First-principles data

CuAgHgSiSe2Te2 (space group C2, no. 5)
functional: DFT-HSE06
average of the 4 shortest interatomic distances from the Hg site: 2.816 Å

Na2CuAsO4 (space group P1, no. 1)
functional: MACE-MPA-0 (machine-learned potential)
remark: doubtful
formation enthalpy: -1.48 eV atom⁻¹

Cs2TlInCl6 (space group P4/mmm, no. 123)
functional: PET-OMAD-S (machine-learned potential)
lowest Γ-point phonon frequency excluding acoustic modes (imaginary reported as negative): 22.88 cm-1

NbTiMoS6 (space group P3m1, no. 156), +1% biaxial strain in the (0001) plane
functional: r2SCAN+D3(BJ)
E_strain: 2.881 meV atom⁻¹
average of the two in-plane principal stresses (tension taken as positive): 2.469 GPa

Mg4Zn3O7 (space group R-3m, no. 166), R-3m order with 14% unlike pairs
functional: rigid-ion Morse (force field)
cell volume per atom: 9.3 Å³ per atom

CsSnI3 (cesium tin iodide) (space group Cmcm, no. 63)
functional: DFT-HSE06
formation enthalpy: -1.09 eV atom⁻¹

KRb3Li4Te4 (space group I4mm, no. 107), -1.5% biaxial strain in the (001) plane, other dimensions held
functional: PET-MAD-S 1.6+D3(BJ) (machine-learned potential)
E_strain: 2.253 meV atom⁻¹
average of the two in-plane principal stresses (tension taken as positive): -0.810 GPa

Pt2CuAl4 (space group I4/mmm), on the lattice of Co2CuAl4
functional: DFT-r2SCAN
B_0: 223 GPa

InPbTe2 (space group P4/mmm, no. 123)
functional: DFT-r2SCAN
remark: doubtful
⟨v_F⟩: 5.795 10⁵ m/s

Ti3MoAl2 (space group P-3m1, no. 164)
functional: r2SCAN+rVV10
remark: doubtful: it includes the strain energy of another functional's geometry
formation enthalpy: -0.42 eV atom⁻¹

Co2In (space group P6_3/mmc, no. 194)
functional: PET-OMat-S (machine-learned potential)
elastic constant C44: 12.39 GPa
Poisson's ratio (Hill): 0.417
polycrystalline longitudinal elastic wave velocity v_l: 4.225 km/s
aggregate shear-wave velocity V_S: 1.592 km/s
Debye temperature from elastic constants: 222.5 K

Sn3S2Te4 (space group P3m1, no. 156), +1.5% uniaxial strain along [11-20]
functional: rev-vdW-DF2
remark: doubtful
E_strain: 0.844 meV atom⁻¹